Computed values

r2SCAN+rVV10 predicts that a lone Mo adatom on Mo(110) capped with one pseudomorphic Ta monolayer (remark: the added element's arrangement is assumed) has a distance to the nearest Ta atom (at the easiest hop's saddle) of 2.47 Å, a height above the clean surface's outermost atom (at the easiest hop's saddle) of 1.96 Å, a Bader charge (at the easiest hop's saddle) of -0.36 e and a magnitude of its Hirshfeld spin moment (at the easiest hop's saddle) of 1.14 μB.

r2SCAN+rVV10 gives a single Cu adatom on Ta(110) a distance to the nearest Ta atom (at the easiest hop's saddle) of 2.51 Å, a height above the clean surface's outermost atom (at the easiest hop's saddle) of 1.98 Å, a Bader charge (at the easiest hop's saddle) of -0.42 e and a magnitude of its Hirshfeld spin moment (at the easiest hop's saddle) of 0.00 μB.

rev-vdW-DF2 gives an adsorbed Pt monomer on clean θ-TaN(0001) (Ta-terminated) a distance to the nearest Ta atom (at the easiest hop's saddle) of 2.51 Å, a height above the clean surface's outermost atom (at the easiest hop's saddle) of 1.97 Å, a Bader charge (at the easiest hop's saddle) of -0.95 e and a magnitude of its Hirshfeld spin moment (at the easiest hop's saddle) of 0.00 μB.